Calculated properties

| formula | system | functional | remark | resistance per unit length for a 12 nm wide trench [Ω/μm] |
|---|---|---|---|---|
| a polycrystalline bcc Mo interconnect line with a 1 nm nonconducting liner | trench twice as deep as wide, 295 K, diffuse walls, grain length three times the conductor's width | LAK + a Boltzmann-Landauer line model | not checked against measurements; some of the line model's inputs missed their lab checks; the grain boundaries' resistance may not be converged | 633 |